With SG4, we obtain for the orthorhombic Ga2STe2(100) surface (space group Imm2, #44) (12.3 Å slab) a calculated minimum vertical band gap of 1.672 eV.
With SOGGA, we obtain for Rh3Sn (space group Fmmm) a calculated bandgap energy of 0.00 eV.
With HSE12s, we obtain for In substituting for Sn in Ca2Pt2Sn (space group C2/m) (1 in 6) an average DOS within approximately ±0.4 eV of the Fermi level of 0.364 states/eV per atom.
With DFT-PBEsol, we obtain for a neutral S vacancy (next to 4 Zn) in Cd2Zn3S3Se2 (space group Cm) (30-atom cell, from the pure elements) a formation energy of 3.46 eV.
With optB88-vdW, we obtain for tetragonal NbNi (space group P4/mmm, #123) an average DOS within approximately ±0.2 eV of the Fermi level of 0.894 states/eV per atom and an average band velocity magnitude at EF of 4.536 10⁵ m/s.
With DFT-r2SCAN, we obtain for cubic AuPSr (space group P213, #198) a volume of 24.2 Å^3/atom.
Calculations on a substitutional iridium impurity at the molybdenum site in A15 Mo3Si (space group Pm-3n, #223) (1/24 substitution) with r2SCAN+D3(BJ)-ATM yield an average DOS within approximately ±0.4 eV of the Fermi level of 0.494 states/eV per atom.
Calculations on neutral antisite magnesium on the silicon sublattice (3-fold site) in tetragonal LaMgSi2 (space group I41/amd, #141) (vs. pure elements, 32 atoms/cell) with DFT-r2SCAN yield a formation energy of 0.90 eV.
With DFT-r2SCAN, we obtain for monoclinic AlGa5N3Sb3 (space group Cm, #8) (remark: doubtful: the gap is so narrow that the bands may be crossed or inverted) a calculated minimum vertical band gap of 0.396 eV.
Calculations on orthorhombic Hg4Se3Te (space group Pmn21, #31) with DFT-HSE06 yield a calculated largest eigenvalue gap in the neighborhood of the Fermi level of 0.251 eV and a calculated highest occupied to lowest unoccupied eigenvalue gap of 0.251 eV.
With DFT-HSE06, we obtain for a neutral Hg vacancy in Pd5HgSe (space group P4/mmm) (28-atom cell, from the pure elements) (remark: doubtful: it includes the strain energy of another functional's geometry) a formation energy of 2.59 eV.
With HSEsol, we obtain for the monoclinic Ag2Cu2O6Te(010) surface (space group C2/m, #12) (8.8 Å slab) (remark: not the ground state; doubtful: this k-mesh is coarse for a metal) a conduction band minimum below the vacuum level of 4.10 eV.
With rev-vdW-DF2, we obtain for trigonal LaPd2Sb2Zr (space group P-3m1, #164) an average DOS within approximately ±0.2 eV of the Fermi level of 0.520 states/eV per atom.
With DFT-PBEsol, we obtain for Mo substituting for Ta in Ta2N (space group P-31m) (1 in 18) an energy of substitution of 0.96 eV.
With DFT-r2SCAN, we obtain for BaLaCuS3 (space group P21/m) a calculated minimum vertical band gap of 1.073 eV.
With DFT-HSE06, we obtain for orthorhombic O8Ti3V (space group Immm, #71) a calculated bandgap energy of 2.35 eV.
With HSE03, we obtain for the monoclinic AlO4W(110) surface (space group C2/m, #12) (9.7 Å slab) (remark: doubtful: it includes the strain energy of another functional's geometry) an E_surf of 1.50 J/m².
Calculations on Y2Ni6AlTl3 (space group C2/m) with TM (remark: doubtful: it includes the strain energy of another functional's geometry) yield an E_f of -0.16 eV/atom.
Calculations on hexagonal BaSi2 (space group P6/mmm, #191) with PBEsol+SOC yield an average DOS within approximately ±0.4 eV of the Fermi level of 0.524 states/eV per atom.
Calculations on Pt substituting for Zn in LiNbO3-type ZnTiO3 (space group R3c) (1 in 8) with DFT-PBEsol yield an energy of substitution of 3.98 eV.
Calculations on trigonal Ba2NiO6Pt (space group P3m1, #156) with DFT-r2SCAN (remark: doubtful) yield a volume of 14.3 Å^3/atom.
Calculations on TiPd2 (space group I4/mmm) with DFT-HSE06 yield an average DOS within approximately ±0.4 eV of the Fermi level of 0.429 states/eV per atom.
With DFT-HSE06, we obtain for the tetragonal Sc4SrZn5(110) surface (space group P4/mmm, #123) (9.6 Å slab) (remark: doubtful: it includes the strain energy of another functional's geometry) an E_surf of 1.11 J/m².
With DFT-PBEsol, we obtain for the (11-20) surface of RbNbCl6 (space group R-3m) (14.4 Å film) a conduction band minimum below the vacuum level of 5.27 eV.